Task: estimate the r2SCAN meta-GGA result for HfSn3Zr4N2 in Fmmm (on the lattice of HfTi3Zr4N2).
Answer: average distance from each atom to its closest neighbor 2.338 Å and mean bond length between the Sn site and its 2 nearest neighbours 2.160 Å

Q: What does r2SCAN meta-GGA give for Ra2ZrSnO6 in Fm-3m (+2% biaxial strain in the (001) plane, other dimensions held)?
A: The average distance from each atom to its closest neighbor is 2.298 Å, the distance from radium to the closest atom in its first coordination shell is 3.007 Å and the maximum distance from Ra to its first-shell neighbors is 3.036 Å.

Q: What does r2SCAN meta-GGA give for tetragonal PdNi2Ga in #123 (using the PdNi2Al cell parameters)?
A: The average distance from each atom to its closest neighbor is 2.561 Å and the mean bond length between the Ga site and its 12 nearest neighbours is 2.585 Å.

Task: estimate the r²SCAN+D3(BJ) result for tetragonal W2S in #129 (using the Nb2S cell parameters).
Answer: average distance from each atom to its closest neighbor 2.570 Å and mean distance between the W site and its first-shell neighbors 2.855 Å

Task: estimate the rVV10 result for Mo2ZrS3Te3 in P3m1 (on the lattice of Hf2ZrS3Te3).
Answer: average distance from each atom to its closest neighbor 2.685 Å and mean bond length between the Mo site and its 6 nearest neighbours 2.682 Å

Task: estimate the r2SCAN meta-GGA result for 6H-SiC (+1% (10-10) biaxial strain, out-of-plane dimension fixed).
Answer: average distance from each atom to its closest neighbor 1.892 Å, distance from silicon to the closest atom in its first coordination shell 1.891 Å and maximum distance from Si to its first-shell neighbors 1.911 Å

Q: What does r2SCAN meta-GGA give for InAl2B2As5 in R3m (+3.38% shear strain between [11-20] and [0001])?
A: The average distance from each atom to its closest neighbor is 2.257 Å, the distance from arsenic to the closest atom in its first coordination shell is 2.074 Å and the maximum distance from As to its first-shell neighbors is 2.533 Å.

Q: What does DFT (PBEsol) give for Cd6SeTe5 in P-4m2 (on the lattice of Hg6SeTe5)?
A: The average distance from each atom to its closest neighbor is 2.783 Å and the mean bond length between the Cd site and its 4 nearest neighbours is 2.794 Å.

Task: estimate the r2SCAN meta-GGA result for Al5N2P2Sb in R3m (+2.25% uniaxial strain along [11-20], other dimensions held).
Answer: average distance from each atom to its closest neighbor 2.119 Å, distance from aluminum to the closest atom in its first coordination shell 1.865 Å and maximum distance from Al to its first-shell neighbors 2.367 Å

Task: estimate the r2SCAN meta-GGA result for Ti2NiAg in P4/mmm (on the lattice of Sc2NiAg).
Answer: average distance from each atom to its closest neighbor 2.775 Å and mean bond length between the Ti site and its 13 nearest neighbours 2.969 Å

Q: What does r2SCAN meta-GGA give for β-Ga2O3 in C2/m (+3% biaxial strain in the (010) plane, other dimensions held)?
A: The average distance from each atom to its closest neighbor is 1.890 Å, the distance from oxygen to the closest atom in its first coordination shell is 1.851 Å and the maximum distance from O to its first-shell neighbors is 2.109 Å.

Q: What does r2SCAN meta-GGA give for orthorhombic HfPt2 in #63 (using the TaPt2 cell parameters)?
A: The average distance from each atom to its closest neighbor is 2.704 Å and the mean bond length between the Hf site and its 10 nearest neighbours is 2.788 Å.

Task: estimate the HSE06 hybrid DFT result for RbAgSnCl6 in P312 (on the lattice of CsAgSnCl6).
Answer: average distance from each atom to its closest neighbor 2.610 Å and mean bond length between the Rb site and its 6 nearest neighbours 3.497 Å

Task: estimate the r²SCAN+D3(BJ) result for CdI2-type HfSe2 (uniaxial [11-20] strain of -1.5%, laterally clamped).
Answer: average distance from each atom to its closest neighbor 2.652 Å, distance from selenium to the closest atom in its first coordination shell 2.652 Å and maximum distance from Se to its first-shell neighbors 2.663 Å

Task: estimate the r2SCAN meta-GGA result for tetragonal MgCdSi2As4 in #82 (uniaxial [110] strain of +2.4%, laterally clamped).
Answer: average distance from each atom to its closest neighbor 2.442 Å, distance from magnesium to the closest atom in its first coordination shell 2.627 Å and maximum distance from Mg to its first-shell neighbors 2.649 Å

Q: What does r2SCAN meta-GGA give for orthorhombic CdSiPAs in #24 (using the MgSiPAs cell parameters)?
A: The average distance from each atom to its closest neighbor is 2.353 Å and the mean bond length between the Cd site and its 4 nearest neighbours is 2.596 Å.